DFT results

amorphous SiO2 of low density, reaction Si-O + HF → Si-F + H-O of one molecule with one Si-O bond, at one 1.62 Å bond picked as typical, with the attacked Si bonded to 4 O, and the leaving O to 2 Si at an angle of 129° to the bond / transition-state theory on r2SCAN+rVV10 (remark: not checked against measurements; the glass is a bond-switching model; may be several orders of magnitude too high; no tunnelling or back reaction) / log10 of the rate constant in s⁻¹ (once the molecule is beside the bond, 25 °C) -9.3 / log10 of the rate per bond in s⁻¹ (in equilibrium with the gas at 1 bar, 25 °C) -9.4
gaseous BHI, name: hydridoiodoboron / ωB97M-V//ωB97X-D3(BJ) / B 2p share of the extra electron's orbital in the relaxed anion 45 % / B 2s share of the extra electron's orbital in the relaxed anion 31 % / I 5p share of the extra electron's orbital in the relaxed anion 14 % / share of the extra electron's orbital in the relaxed anion that lies outside the free atoms' occupied shells 6 % / root-mean-square radius of the extra electron's orbital in the relaxed anion 1.8 Å
the gas-phase dissociation ZrCl2(OtBu) → ZrCl2 + OtBu / PBE0-D3(BJ)//ωB97X-D3(BJ) (remark: not checked against measurements) / bond dissociation energy at 0 K 5.25 eV
the reaction Ru(CO)4* → Ru(CO)3* + CO* on Al-terminated RuAl(100) precovered with 3.7 C2H5 per nm², 1.07 nm² cell / RPBE//rev-vdW-DF2 (remark: it may split as it lands; the layer rearranges into a higher form than its reference, and a lower one may exist) / activation barrier from the adsorbed reactant 0.11 eV
low-density amorphous InGaZnO4 (4.75 g/cm³), O atom (bonded to 1 Ga and 2 Zn at 1.81 to 1.92 Å) (the lower in coupling of 2 such), defect-free quenched configuration #4 / DFT-r2SCAN (remark: such values missed their lab check; a learned potential made the glass) / quadrupole coupling C_Q of ¹⁷O 3.92 MHz / field-gradient asymmetry η 0.60
β-Si3N4 (P63/m), Ti on Si's site next to a vacancy of N, charge 0, spin 1/2, on the N site with 3 Si at a mean 1.73 Å, about Cs symmetry, nucleus: Si with 4 N at 1.71 to 1.74 Å, 3.17 Å from the atom with the most spin, mean of 2 alike / r2SCAN on HSE06 geometries (remark: the isotropic part lacks core polarization) / isotropic ²⁹Si hyperfine coupling a -7.63 MHz / axial ²⁹Si hyperfine coupling b (A∥ = a + 2b) -0.38 MHz
Be-doped rock-salt MgO (2 Be replacing Mg in 16 formula units), one quasi-random cell, (111) film at +1% biaxial strain, space group P1, pseudocubic axes a ≤ b ≤ c, single domain at 0 K and fixed strain / DFT (LDA) (remark: the same calculation in r2SCAN+rVV10 missed its lab check; r2SCAN+rVV10 misses the rise in permittivity seen in real (Be,Mg)O films) / lowest principal static permittivity 9.44 / middle principal static permittivity 10.1 / highest principal static permittivity 10.6
reaction Cu(dmap)2* → Cu(CH3N(CH3)CH2C(CH3)O)(dmap)* + H* on Al-terminated θ-CuAl2(001) precovered with 21.9 Cu per nm², 1.83 nm² cell, dmap: 1-dimethylamino-2-propoxide / r2SCAN+rVV10//rev-vdW-DF2 (remark: the same calculation in rev-vdW-DF2 missed its lab check on clean surfaces' barriers; the surface itself rearranges; a bond is so stretched that an adsorbate may be little more than its pieces; the layer has a lower arrangement that the search missed; the barrier may be far too high, as the path may not begin at the reactant's lowest pose; the layer rearranges into a lower form than its reference; the layer is metastable) / activation barrier from the adsorbed reactant 1.37 eV